Simulation summary

Bi3SbTe6, free-standing 2D crystal; GGA-PBEsol; ionization energy 5.23 eV
ordered Sn0.5Ge0.5Se2, free-standing 2D crystal, under an in-plane biaxial strain of +2.4%; HSEsol; ionization energy 6.54 eV
PbO, free-standing 2D crystal; GGA-PBE; ionization energy 4.51 eV
ordered W0.5Mo0.5Se2, free-standing 2D crystal; GGA-PBE; ionization energy 5.07 eV
AuI, sheet; r2SCAN meta-GGA; ionization energy 5.11 eV
ScTeCl, free-standing 2D crystal, uniaxial Δa/a_0 = +2% at fixed transverse dimensions, with a the shortest lattice vector; r2SCAN meta-GGA; ionization energy 7.22 eV
SnSe2, free-standing 2D crystal; DFT-LDA; ionization energy 6.18 eV
GaSbSTe2, free-standing 2D crystal; r2SCAN meta-GGA (remark: doubtful); ionization energy 5.68 eV
TiS2, free-standing 2D crystal; HSE06 hybrid DFT; ionization energy 5.91 eV
ordered Cd0.5Mg0.5Cl2, free-standing 2D crystal, under an in-plane biaxial strain of +0.8%; PBE+D3(BJ); ionization energy 7.94 eV
Ge2BiSb3Te8, sheet, +0.75% biaxial strain in its plane; r2SCAN meta-GGA (remark: doubtful); ionization energy 4.72 eV
ScAsSe2Te, free-standing 2D crystal; r2SCAN meta-GGA (remark: doubtful); ionization energy 6.65 eV
ordered GeS0.5Se0.5, free-standing 2D crystal; GGA-PBEsol; ionization energy 4.41 eV
Ba3ICl5, sheet; r2SCAN meta-GGA (remark: doubtful); ionization energy 7.41 eV
ordered MoS1.5Se0.5, free-standing 2D crystal, under an in-plane biaxial strain of +2.4%; BLYP (remark: doubtful); ionization energy 5.59 eV
AlN, free-standing 2D crystal; HSE06@PBE; ionization energy 6.23 eV
NiCl2, free-standing 2D crystal; SCAN; ionization energy 7.16 eV
SnSe, free-standing 2D crystal, under an in-plane biaxial strain of +2.4%; DFT-LDA; ionization energy 4.76 eV
PbI2, free-standing 2D crystal; revPBE; ionization energy 6.31 eV
Mo3S5Te, free-standing 2D crystal; vdW-DF2 (remark: doubtful); ionization energy 5.43 eV
Zr2S3Se, sheet; GGA-PBEsol; ionization energy 6.01 eV
HfSn3Se6S2, sheet, +1.5% biaxial strain in its plane; PBE0@PBE; ionization energy 7.07 eV
CuF2, free-standing 2D crystal, same cell size and shape as AgF2; PBE+U; ionization energy 8.24 eV
WSSe, free-standing 2D crystal; DFT-LDA (remark: doubtful); ionization energy 6.01 eV